Computed values

According to r2SCAN meta-GGA, Mg3ZrPd4 [P4/mmm] has a D(E) averaged from about 0.4 eV below to about 0.4 eV above EF of 0.484 states/eV per atom.
At the PBEsol+SOC level, TiVN2 [P4/mmm] shows a D(E) averaged from about 0.4 eV below to about 0.4 eV above EF of 0.672 states/eV per atom.